DFT results

bare AlN(10-10), band of the antisymmetric Si-C stretch of CH3 bonded to Si (mixed with the rock of CH3 bonded to Si; one mode per cell) at the reacting site after the step SiMe3(NMe2) → SiMe3* + NMe2*, cell covering 0.9 square nanometres
functional: r2SCAN+rVV10
remark: the product may have lower forms
mean length of the stretching bonds: 1.867 Å
Cartesian force constant between the bond's two atoms (along the bond): 14.6 eV/Å²
share of the named motion in the band: 48 %

(101) surface of α-cristobalite SiO2 with 4.9 Q³ silanols/nm², band of the Si-O stretch of OH bonded to Hf and Si (mixed with the motion of the slab's own bonds; one mode per cell) at the reacting site after the step O-HfCl3* + NH3 → O-HfCl2(NH2)* + HCl (earlier: HfCl4 binds at O-H and loses Cl as HCl), cell covering 1.6 square nanometres
functional: PBEsol
remark: the product may have lower forms
mean length of the stretching bonds: 1.680 Å

clean Ru(0001) surface, band of the antisymmetric N-C stretch of CH3 bonded to N (mixed with the rock of CH3 bonded to N; skeletal bend at Ru bonded to N and 9 Ru; one mode per cell) at the reacting site before the step NMe2* + H* → HNMe2 (earlier: HNMe2 dissociates at a bond to H), cell covering 1.0 square nanometres
functional: rev-vdW-DF2
mean length of the stretching bonds: 1.468 Å

clean Si(111)-2×2 with adatoms, band of the symmetric Si-H stretch of SiH3 bonded to Si (one mode per cell) at the reacting site after the step SiH4(g) → SiH3* + H* (at an adatom and the nearest rest atom (bare Si and bare Si)), cell covering 1.5 square nanometres
functional: rev-vdW-DF2
remark: the product may have lower forms
mean length of the stretching bonds: 1.498 Å